Q: What does DFT-r2SCAN give for rhombohedral KTiS2 (R3m)?
A: The optical absorption per unit volume of a small spherical particle in water between 400 and 700 nm is 3.5 μm²/μm³ and the optical absorption per unit volume of a small spherical particle in water between 700 and 1350 nm is 11 μm²/μm³.

Q: What does DFT-r2SCAN give for Zr6MoBi2 (P-62m)?
A: The optical absorption per unit volume of a small spherical particle in water between 400 and 700 nm is 13 μm²/μm³ and the optical absorption per unit volume of a small spherical particle in water between 700 and 1350 nm is 4.7 μm²/μm³.

Task: estimate the DFT-r2SCAN result for LaCo2Si4 (Pnma).
Answer: optical absorption per unit volume of a small spherical particle in water between 400 and 700 nm 11 μm²/μm³ and optical absorption per unit volume of a small spherical particle in water between 700 and 1350 nm 3.8 μm²/μm³

Q: What does DFT-r2SCAN give for tetragonal CeCoSi (P4/nmm)?
A: The optical absorption per unit volume of a small spherical particle in water between 400 and 700 nm is 17 μm²/μm³ and the optical absorption per unit volume of a small spherical particle in water between 700 and 1350 nm is 4.9 μm²/μm³.

Q: What does DFT-r2SCAN give for hexagonal Sc3Cu4Sn2 (P-62m)?
A: The optical absorption per unit volume of a small spherical particle in water between 400 and 700 nm is 17 μm²/μm³ and the optical absorption per unit volume of a small spherical particle in water between 700 and 1350 nm is 6.3 μm²/μm³.

Q: What does r2SCAN+rVV10 give for CaInP (P4/nmm)?
A: The optical absorption per unit volume of a small spherical particle in water between 400 and 700 nm is 18 μm²/μm³ and the optical absorption per unit volume of a small spherical particle in water between 700 and 1350 nm is 10 μm²/μm³.

Q: What does DFT-r2SCAN give for rhombohedral Rh4Zn3Sn (R-3m)?
A: The optical absorption per unit volume of a small spherical particle in water between 400 and 700 nm is 18 μm²/μm³ and the optical absorption per unit volume of a small spherical particle in water between 700 and 1350 nm is 7.1 μm²/μm³.

Task: estimate the r2SCAN+rVV10 result for orthorhombic Ba2Bi3 (Immm).
Answer: optical absorption per unit volume of a small spherical particle in water between 400 and 700 nm 14 μm²/μm³ and optical absorption per unit volume of a small spherical particle in water between 700 and 1350 nm 3.3 μm²/μm³

Q: What does r2SCAN+rVV10 give for monoclinic La6Sb3AsP2 (C2/m)?
A: The optical absorption per unit volume of a small spherical particle in water between 400 and 700 nm is 11 μm²/μm³ and the optical absorption per unit volume of a small spherical particle in water between 700 and 1350 nm is 5.3 μm²/μm³.

Q: What does DFT-r2SCAN give for tetragonal Cu3AsO4 (I-42m)?
A: The optical absorption per unit volume of a small spherical particle in water between 400 and 700 nm is 13 μm²/μm³ and the optical absorption per unit volume of a small spherical particle in water between 700 and 1350 nm is 9.7 μm²/μm³.

Task: estimate the DFT-r2SCAN result for orthorhombic Ir2PdAl8 (Immm).
Answer: optical absorption per unit volume of a small spherical particle in water between 400 and 700 nm 13 μm²/μm³ and optical absorption per unit volume of a small spherical particle in water between 700 and 1350 nm 4.8 μm²/μm³

Q: What does DFT-r2SCAN give for tetragonal Sc6InSn (P4/mmm)?
A: The optical absorption per unit volume of a small spherical particle in water between 400 and 700 nm is 21 μm²/μm³ and the optical absorption per unit volume of a small spherical particle in water between 700 and 1350 nm is 7.1 μm²/μm³.

Q: What does DFT-r2SCAN give for SrCa3Sn12 (P4/mmm)?
A: The optical absorption per unit volume of a small spherical particle in water between 400 and 700 nm is 8.9 μm²/μm³ and the optical absorption per unit volume of a small spherical particle in water between 700 and 1350 nm is 1.7 μm²/μm³.

Task: estimate the DFT-r2SCAN result for tetragonal CaCu4As3 (P4/mmm).
Answer: optical absorption per unit volume of a small spherical particle in water between 400 and 700 nm 13 μm²/μm³ and optical absorption per unit volume of a small spherical particle in water between 700 and 1350 nm 10 μm²/μm³

Task: estimate the DFT-r2SCAN result for tetragonal Sc4Rh3Ir (I4/mmm).
Answer: optical absorption per unit volume of a small spherical particle in water between 400 and 700 nm 23 μm²/μm³ and optical absorption per unit volume of a small spherical particle in water between 700 and 1350 nm 4.8 μm²/μm³

Task: estimate the DFT-r2SCAN result for trigonal RhAuBi2 (P-3m1).
Answer: optical absorption per unit volume of a small spherical particle in water between 400 and 700 nm 14 μm²/μm³ and optical absorption per unit volume of a small spherical particle in water between 700 and 1350 nm 4.3 μm²/μm³

Q: What does DFT-r2SCAN give for orthorhombic VMo3Cr4 (Pmmm)?
A: The optical absorption per unit volume of a small spherical particle in water between 400 and 700 nm is 7.5 μm²/μm³ and the optical absorption per unit volume of a small spherical particle in water between 700 and 1350 nm is 3.4 μm²/μm³.

Q: What does DFT-r2SCAN give for tetragonal Ca3Ag2Sn (P4/mmm)?
A: The optical absorption per unit volume of a small spherical particle in water between 400 and 700 nm is 34 μm²/μm³ and the optical absorption per unit volume of a small spherical particle in water between 700 and 1350 nm is 4.3 μm²/μm³.

Q: What does DFT-r2SCAN give for tetragonal Dy5Au2Bi (I4/mcm)?
A: The optical absorption per unit volume of a small spherical particle in water between 400 and 700 nm is 22 μm²/μm³ and the optical absorption per unit volume of a small spherical particle in water between 700 and 1350 nm is 6.4 μm²/μm³.

Task: estimate the DFT-r2SCAN result for VCuZn2 (P4/mmm).
Answer: optical absorption per unit volume of a small spherical particle in water between 400 and 700 nm 12 μm²/μm³ and optical absorption per unit volume of a small spherical particle in water between 700 and 1350 nm 5.6 μm²/μm³

Task: estimate the DFT-r2SCAN result for hexagonal Ti4NiInN2 (P-6m2).
Answer: optical absorption per unit volume of a small spherical particle in water between 400 and 700 nm 13 μm²/μm³ and optical absorption per unit volume of a small spherical particle in water between 700 and 1350 nm 4.4 μm²/μm³

Q: What does DFT-r2SCAN give for tetragonal Au2HfIn (P4/mmm)?
A: The optical absorption per unit volume of a small spherical particle in water between 400 and 700 nm is 15 μm²/μm³ and the optical absorption per unit volume of a small spherical particle in water between 700 and 1350 nm is 5.0 μm²/μm³.

Task: estimate the DFT-r2SCAN result for orthorhombic CaAu2Al5 (Immm).
Answer: optical absorption per unit volume of a small spherical particle in water between 400 and 700 nm 9.6 μm²/μm³ and optical absorption per unit volume of a small spherical particle in water between 700 and 1350 nm 4.7 μm²/μm³

Q: What does DFT-r2SCAN give for HfCoP (Pnma)?
A: The optical absorption per unit volume of a small spherical particle in water between 400 and 700 nm is 12 μm²/μm³ and the optical absorption per unit volume of a small spherical particle in water between 700 and 1350 nm is 3.1 μm²/μm³.